Formula, System, Functional, Remark, Result
amorphous In-Ga-Zn oxide (In:Ga:Zn = 4:1:1), "O atom (bonded to 2 In and 2 Zn at 1.97 to 2.29 Å), defect-free, quenched sample 5", r²SCAN with semicore states, "such values missed their lab check; a learned potential made the glass; the sign means little, as η is near 1", ¹⁷O C_Q 1.86 MHz
amorphous 2:1:3 indium-gallium-zinc oxide, "O atom (bonded to 2 In and 2 Zn; 2.58 Å from the defect) at an O vacancy holding one H (charge -1; as H on metal; the missing O was bonded to 3 In and 1 Zn; nearest metals In at 2.0 Å, In at 2.1 Å, Zn at 2.4 Å, Zn at 3.2 Å and Zn at 3.2 Å)", HSE06 on r²SCAN geometries, "such values missed their lab check; a learned potential made the glass; it may ionize in a larger cell; metals trap two of the electrons, and in HSE06 such forms are almost never as stable as charge +1; includes a lasting rearrangement of the glass", ¹⁷O C_Q -3.78 MHz
amorphous-phase Ga2O3, "O atom (bonded to 4 Ga; 3.41 Å from the defect) at interstitial H (charge -1; as a hydroxyl; nearest metals Ga at 2.4 Å, Ga at 2.6 Å, Ga at 2.8 Å, Ga at 2.8 Å and Ga at 2.9 Å)", HSE06 on r²SCAN geometries, such values missed their lab check; a learned potential made the glass; metals trap two of the electrons, ¹⁷O C_Q 2.32 MHz
amorphous 1:2:1 indium-gallium-zinc oxide, "O atom (bonded to 2 Ga and 1 Zn; 2.91 Å from the defect) at an O vacancy holding one H (charge -1; as H on metal; the missing O was bonded to 2 In and 1 Ga; nearest metals Zn at 1.6 Å, Ga at 1.7 Å, In at 2.3 Å, In at 2.5 Å and In at 3.7 Å)", DFT (r2SCAN), "such values missed their lab check; a learned potential made the glass; metals trap two of the electrons, and in HSE06 such forms are almost never as stable as charge +1", ¹⁷O C_Q -5.13 MHz; EFG tensor asymmetry 0.71